At the r²SCAN level, Ti6Mn23 (Fm-3m) shows a net magnetization of 0.9 μB per atom. At the r²SCAN level, Mn3CoAlGe (P4mm) shows a calculated energy band gap of 0.0 eV. According to r2SCAN+rVV10, Cs3RbCaCr3I12 (R-3) has a density of 4.66 g/cm3, an energy relative to the most stable decomposition products of 34 meV atom⁻¹ and an E_coh per atom of 2.95 eV per atom. According to r2SCAN+rVV10, Cu2NiN2F4 (P2/m) has a mean atomic volume of 12 Å³ per atom.